- Ca2AuO2Cl (space group R-3m, #166), +2% equibiaxial strain in (0001), other strain components zero: MS0 conduction-band effective mass 0.56 m_e
- γ-SeO2 (space group Pmc21), +3.6% shear strain between [001] and [100]: r²SCAN+D3(BJ) (remark: doubtful: the differences between the cells may be largely numerical noise or rounding) conduction-band effective mass 0.89 m_e
- ZrPtS3Se (space group Pm, #6): r²SCAN+rVV10 conduction-band effective mass 0.46 m_e
- dimorphite (As4S3) (space group Pnma), -1% biaxial strain in the (001) plane: mBEEF conduction-band effective mass 1.28 m_e
- ordered Zr0.75Ti0.25O2 (space group I-42m, #121), biaxially strained by +1.6% in the (001) plane: DFT (r2SCAN) (remark: doubtful) conduction-band effective mass 2.61 m_e
- C18H10Cl2O2Se2 (space group P-1, #2): r²SCAN+rVV10 (remark: doubtful) conduction-band effective mass 5.52 m_e
- KNaLiAg3P2 (space group R3m): DFT (LDA) (remark: doubtful) conduction-band effective mass 0.30 m_e
- C5H5N3O (space group P-1, #2): r²SCAN+D3(BJ) conduction-band effective mass 2.19 m_e